DFT results

With DFT (r2SCAN), we obtain for polar orthorhombic (Pca21) ZrO2 with Ce on 6.25% of the cation sites ((111) film at -2% biaxial strain, one quasi-random Zr30Ce2O64 cell, single domain, axis 1 the long one and 3 along the polarization as counted from fluorite) (remark: not checked against measurements) a d33,f (clamped film, out-of-plane) of -4.93 pm/V.
With PBE0-D3(BJ), we obtain for the gas-phase reaction SeCl(hmds) → SeCl + hmds (hmds: bis(trimethylsilyl)amido) (remark: not checked against measurements) a BDE at 298 K of 275.3 kJ mol⁻¹ and a molar reaction entropy Δ_rS_m at 298 K and 1 bar of 190 J/(mol K).
With a collision-limit estimate on ωB97M(2)//PBE0-D3(BJ), we obtain for the gas-phase reaction [Be(OiPr)2]2 → 2 Be(OiPr)2 (remark: not checked against measurements) a log10 of an upper bound on the high-pressure rate constant in s⁻¹ at 200 °C of -4.8, a log10 of an upper bound on the high-pressure rate constant in s⁻¹ at 300 °C of -0.1 and a log10 of an upper bound on the high-pressure rate constant in s⁻¹ at 400 °C of 3.1.
Calculations on an O atom (neighbours Ga at 1.87 Å (which has 4 O), Zn at 1.91 Å (3 O), Zn at 2.07 Å (4 O), Zn at 2.10 Å (4 O); 2.84 Å from the defect) at an O vacancy (charge +2; the missing O was bonded to 4 Zn; nearest metals Zn at 1.9 Å, Zn at 2.4 Å, Zn at 2.7 Å, Zn at 2.8 Å and Ga at 3.1 Å) in gallium zinc oxide (amorphous, 1 Ga per 5 Zn) with r2SCAN ΔSCF (remark: not checked against measurements; a learned potential made the glass; includes a lasting rearrangement of the glass; without the cell's charged background, about 0.2 eV higher per unit of positive charge) yield an O 1s core-level binding energy shift relative to the O average in the defect-free film of 0.51 eV.
Calculations on the gas-phase dissociation NHCl2 → NCl2 + H with CCSD(T)//ωB97X-D3(BJ) (remark: not checked against measurements) yield a bond dissociation energy D_0 of 3.37 eV.
Calculations on the gas-phase reaction In(triaz) → In + triaz (triaz: 1,3-diisopropyltriazenido) with r2SCAN-D4//PBE0-D3(BJ) (remark: not checked against measurements; spin-orbit coupling is treated only roughly) yield a BDE at 298 K of 278.4 kJ mol⁻¹.
Calculations on the gas-phase reaction e + Ge(SiH3)2 → SiH3⁺ + Ge(SiH3) + 2e with ωB97M-V//ωB97X-D3(BJ) (remark: not checked against measurements) yield a thermochemical reaction threshold ΔE(0 K) of 10.47 eV.
With r2SCAN on HSE06 geometries, we obtain for the V_P–V_Ga complex in zincblende GaP (F-43m) (charge -3, spin 1/2, about Cs symmetry, nucleus: Ga with 3 P at 2.39 to 2.41 Å, with the most spin) a N↑ − N↓ in the atom's Voronoi cell of 0.406 electrons.
With HSE06//r2SCAN+rVV10, we obtain for the reaction Br(g) → Br(surface) on initially bare Si0.5Ge0.5(100), with buckled dimers (p(2×2)), after adsorbing 3.3 Br per nm² (1.23 nm^2 surface supercell) (remark: r2SCAN+rVV10 missed its lab check on metals; one random arrangement of the alloy) a ΔEr averaged over coverage from 0 to this value of -3.20 eV.
With scalar-relativistic ωB97M-V, we obtain for the strontium–mercury neutral-atom pair in isolation (lowest potential curve found, separated-atom asymptote set to zero) (remark: not checked against measurements) an interatomic potential at 0.8 Å of 685.6 eV, an interatomic potential at 0.9 Å of 421.5 eV, an interatomic potential at 1 Å of 264.8 eV, an interatomic potential at 1.1 Å of 170.6 eV, an interatomic potential at 1.2 Å of 112.6 eV and an interatomic potential at 1.3 Å of 75.75 eV.
Calculations on CaNi2Si2 (I4/mmm) with LAK (remark: not checked against measurements) yield a ρλ along the a axis at constant λ of 8.74 ×10⁻¹⁶ Ω m², a resistivity–mean free path product for transport along c, constant-λ approximation of 11.5 ×10⁻¹⁶ Ω m² and a (ρ₀λ)_avg, average over transport directions, constant mean free path of 9.49 ×10⁻¹⁶ Ω m².
With transition-state theory on optB88-vdW//r2SCAN+rVV10, we obtain for the reaction O-[C3H9Si]* + MoO2Cl2 → O-MoOCl2(O[C3H9Si])* at a full inhibitor layer of (diethylamino)trimethylsilane (bound by SiMe3(NEt2) + H* → SiC3H9* + C4H11N; 2.7 per nm²) on amorphous Al2O3 surface with an OH density of 7.2 nm⁻² (1.11 nm² surface unit cell, gas-phase pressure of 10 Pa) (remark: not checked against measurements; one patch of a glass that a learned potential made; the slab has a lower form; with estimated vibrations) a log10 of the rate constant from the adsorbed state in s⁻¹ at 400 °C of 2.7.
Calculations on the reaction PtI* → Pt* + I* on Si-terminated PtSi(011) (axes b < a < c) with harmonic transition-state theory on optB88-vdW//rev-vdW-DF2 (remark: the same calculation in rev-vdW-DF2 missed its lab check on barriers) yield a log10(kf/s⁻¹) at 200 °C of 9.7, a log10(kf/s⁻¹) at 300 °C of 10.1, a log10(kf/s⁻¹) at 400 °C of 10.5 and a lg(k_rev/s⁻¹) at 300 °C, site-normalised, unit coverages of 11.6.
Calculations on the initial uptake of tetrakis(dimethylamido)hafnium after the inhibitor butyl(dimethylamino)dimethylsilane (100 Pa; a full layer wherever it stays) on W(110) (bare) against a-Si3N4 terminated by NH2 at 4.3 per nm² and NH at 4.3 per nm² (precursor pressure of 10 Pa) with transition-state theory on rev-vdW-DF2//r2SCAN+rVV10 (no better than guessing on published processes) (remark: this method missed its lab check on sticking probabilities; first steps on ideal surfaces, not a film's selectivity; one patch of a glass that a learned potential made; the slab has a lower form; this approach missed its lab check on selectivity; uptake on W(110) may be too high) yield a base-10 logarithm of the uptake rate on W(110) relative to Si3N4 at 150 °C of -15.5, a base-10 logarithm of the uptake rate on W(110) relative to Si3N4 at 250 °C of -12.6 and a base-10 logarithm of the uptake rate on W(110) relative to Si3N4 at 350 °C of -10.5.
Calculations on isopropoxodimethylaluminium adsorbed on a full inhibitor layer of (dimethylamino)trimethylsilane (bound by SiMe3(NMe2) → SiC5H14N* + ½ H2; 1.9 per nm²) on Ru(0001) (clean surface) (simulation cell cross-section 1.57 nm²) with r2SCAN+rVV10 (remark: the inhibitors move aside, over an unknown barrier) yield a shortest aluminum–nitrogen distance, from the molecule to an inhibitor of 2.09 Å, a precursor Al height above the top non-hydrogen atom of the undisturbed layer of 0.9 Å and a q_Bader of the adsorbed molecule of -0.03 e.
Calculations on gaseous CHCl3 (name: trichloromethane) with ωB97M-V//ωB97X-D3(BJ) yield an energy of the relaxed cation relative to the cation at the neutral geometry of -0.32 eV.
With r2SCAN+rVV10, we obtain for a surface Cu atom (bonded to 9 Cu, and to Cl of the adsorbate; level with the adsorbate-free surface's top heavy atom; one of 3 alike) beside adsorbed atomic Cl on bare Cu(111) slab (adsorbed at an areal density of 1.14/nm²) a d_min(Cu–Cu) of 2.47 Å, a length of the longest copper–copper bond of 2.61 Å and a substrate–adsorbate bond distance d(Cu–Cl) of 2.36 Å.
Calculations on the reaction ZrBr2* + 2 F* → Zr vacancy + ZrF2Br2(g) at a top Zr atom (originally bonded to 6 F) on β-phase ZrF4(-111) (1.80 nm^2 surface supercell) with ωB97M-V//r2SCAN+rVV10 (remark: not checked against measurements; a state may be metastable) yield an energy required for desorption of the etch product of 2.26 eV.
Calculations on an Al atom (bonded to 3 C, and to N of the surface) of intact adsorbed AlMe3 on bare β-Si3N4(0001) (coverage 0.67 per nm²) with r2SCAN+rVV10 (remark: the surface is metastable, as it has a lower form; at best metastable, as a reacted form is lower) yield a minimum bond distance r_min(Al–C) of 1.92 Å, an Al-C bond length (max) of 2.19 Å, an Al(adsorbate)-N(surface) bond distance of 1.87 Å and a height above the topmost non-hydrogen atom of the adsorbate-free surface of 1.7 Å.
With DFT (r2SCAN), we obtain for an O atom (bonded to 1 In and 2 Ga; 2.94 Å from the defect) at an O vacancy holding one H (charge +1; as H on metal; the missing O was bonded to 3 In; nearest metals In at 2.0 Å, In at 2.1 Å, In at 2.2 Å, In at 3.2 Å and Ga at 3.6 Å) in amorphous In-Ga-Zn-O (In:Ga:Zn = 3:1:1) (remark: such values missed their lab check; a learned potential made the glass) a C_Q(¹⁷O) of 4.28 MHz and an EFG asymmetry parameter η of 0.42.
With DD-PBE0 on HSE06 geometries, we obtain for the Zn_Si–Ge_Si complex in diamond cubic Si (charge q = 0, electron spin 1, symmetry ≈ Cs) (remark: the ground state is unsure) a summed spin population Σρ(Ge) of 0.22 electrons, a summed spin population Σρ(Si) of 1.57 electrons and a summed spin population Σρ(Zn) of 0.21 electrons.
Calculations on B-doped wurtzite AlN with B on 16.7% of cation sites, filling adjacent (0001) planes one after another (unstrained Al40B8N48 supercell) with DFT (PBEsol) (remark: the same calculation in r2SCAN+rVV10 missed its lab check) yield a high-frequency dielectric constant perpendicular to the c axis of 4.68 and an ion-clamped dielectric constant parallel to c of 4.83.
With rev-vdW-DF2, we obtain for an ordered monolayer of the amine C4H11N (R-NH2 → RNH2*, R = butyl) on adsorbate-free Co(0001) surface (molecular coverage 5.44 nm⁻², 2 per periodic cell) (remark: this kind of calculation missed its lab check) a molecular layer thickness, taken as the vertical distance from the uncoated surface's top atom to the layer's top atom, H not counted of 7.0 Å.
Calculations on rocksalt TiC (Fm-3m) with DFT (r2SCAN) (remark: not checked against measurements) yield a Se,closed/SFS (area ratio, closed electron pockets to total Fermi surface) of 59 % and a closed hole pocket share of the Fermi surface area of 40 %.
With DD-PBE0 + transition-state theory with r2SCAN prefactors, we obtain for H_i in a-Ga-Zn-O (Ga:Zn = 1:1) (site mean) (remark: a learned potential made the glass; not checked against measurements; in r2SCAN it would probably ionise first at some sites) a log₁₀ Γ (Γ in s⁻¹), minimum-barrier H hop between metal sites, charge -1, T = 100 °C of 2.3, a log₁₀ Γ (Γ in s⁻¹), minimum-barrier H hop between metal sites, charge -1, T = 250 °C of 5.4 and a log₁₀ Γ (Γ in s⁻¹), minimum-barrier H hop between metal sites, charge -1, T = 400 °C of 7.1.
With r2SCAN+rVV10, we obtain for wurtzite AlN with B on 25% of the cation sites (stress-free, one quasi-random Al36B12N48 cell) a mean BEC of Al perpendicular to c of 2.55 e, a Z*33(Al), mean, with axis 3 along c of 2.75 e, a mean BEC of B perpendicular to c of 2.31 e, a Z*33(B), mean, with axis 3 along c of 2.24 e, a mean BEC of N perpendicular to c of -2.49 e and a Z*33(N), mean, with axis 3 along c of -2.62 e.
Calculations on the elementary step Ti(NH2)I3* + H* → Ti(NH2)I2* + HI* on N/Ti-terminated TiN(100) with r2SCAN+rVV10//rev-vdW-DF2 (remark: this method puts whole depositions too far uphill) yield a ΔE_rxn (species adsorbed separately) of 2.20 eV.
With r2SCAN+rVV10 with PBEsol's Born charges and ε∞, we obtain for (Al, V) co-doped rutile TiO2 with 1 Al and 1 V on Ti sites in 16 formula units (lowest-energy config. found, zero-stress cell, s.g. Cm, ideal-rutile axes a ≤ b, monodomain, const. strain, 0 K) (remark: this method missed its lab check; the cell is polar, so this may be a frozen ferroelectric's response; undoped rutile TiO2 comes out much too soft) a dielectric constant along c between fields of ±1 MV/cm of 168, a field-induced polarization at 1 MV/cm along c (stiffer field polarity) of 14.49 μC/cm², an energy-storage density W at E = 1 MV/cm (E ∥ c, stiffer polarity) of 6.82 J/cm³, an induced polarization P_ind at E = 1 MV/cm (along c, softer polarity) of 15.07 μC/cm² and an electrostatic energy density stored under a field of 1 MV/cm applied in the softer sense of the c axis of 6.97 J/cm³.
Calculations on the reactant complex of the gas-phase reaction Ru(tmm)(CO)2 + SiH(OSiH3)3 → RuH(Si(OSiH3)3)(tmm)(CO)2 (singlet; second reactant: a molecular model of a hydride; surface modeled: silica; tmm: trimethylenemethane) with r2SCAN-D4//ωB97X-D3(BJ) (remark: not checked against measurements) yield an enthalpy at 298 K with respect to the infinitely separated reactants of -122.5 kJ mol⁻¹.
With harmonic transition-state theory on r2SCAN+rVV10//rev-vdW-DF2, we obtain for the step Al(acac)Cl2_ad → Al(acac)Cl_ad + Cl_ad on the Al/Ni-terminated NiAl(110) slab (acac: acetylacetonate) (remark: the same calculation in rev-vdW-DF2 missed its lab check on barriers) a log10(kf/s⁻¹) at 200 °C of 12.6, a log10(kf/s⁻¹) at 300 °C of 12.6, a log10(kf/s⁻¹) at 400 °C of 12.7, a lg(k_rev/s⁻¹) at 300 °C, site-normalised, unit coverages of 10.2 and a log10 of the reactive sticking probability at 300 °C of 0.0.
With r2SCAN on r2SCAN+rVV10 geometries, we obtain for a C atom (in C2H6Ga; bonded to 3 H and Ga; one of 2 alike) of the adsorbed product of the step GaMe3 → GaMe2* + Me* on bare Ir(111) slab (adsorbed at an areal density of 0.98/nm²) (remark: the product may have lower forms) a ground-state Bader charge of C of -0.41 e, a Bader charge on core-ionised C, counting the hole's positive charge of -1.22 e and an adsorbate's uptake of Bader electrons in response to core ionisation (overstates the charge transfer) of 0.55.
With r2SCAN ΔSCF on r2SCAN+rVV10 geometries, we obtain for a C atom (in C2H2; bonded to H and C, and to 3 Mo of the surface; one of 2 alike) of reacted C2H4 (split into C2H2 (on Mo) and 2 × H (on Mo)) on bare Mo(110) slab (adsorbed at an areal density of 0.89/nm²) (remark: other products may be lower) a BE(C 1s) relative to the Fermi edge with single-line experimental calibration of 283.63 eV.